Calculated properties

crystal; case; functional; remark; result
HfO2 in space group Pca2₁ (No. 29); (011) film with εxx = εyy = -2% in the film plane, monodomain, index 1 for the long axis, index 3 for the polarization direction relative to fluorite; DFT-r2SCAN; not checked against measurements; "elastic constant C44 97 GPa; elastic constant C55 105 GPa; elastic constant C66 150 GPa"
Nd-substituted polar orthorhombic ZrO2 with Nd on 6.25% of cation sites and 1.56% of the O sites vacant to compensate it; no applied stress, one quasirandom Zr30Nd2O63 supercell, single-domain homogeneous reversal, Pbcm-mediated, O crossing from one side of the cation planes to the other; DFT-r2SCAN; "the same calculation in r2SCAN+rVV10 missed its lab check; real films switch at far lower fields"; "intrinsic coercive field from the path's steepest slope (forward) 15.1 MV/cm; intrinsic coercive field from the path's steepest slope (backward) 14.6 MV/cm"
Ag self-diffusion along the Σ17 (410)[001] symmetric tilt grain boundary in fcc Ag; -; DFT-r2SCAN; this method missed its lab check; "formation energy of the Ag vacancy 0.36 eV; formation energy of the Ag self-interstitial 0.15 eV"
dissociative electron attachment to gas-phase SOCl yielding O⁻ and SCl; -; PBE0-D3(BJ)//ωB97X-D3(BJ); not checked against measurements; thermochemical threshold energy at 0 K 3.43 eV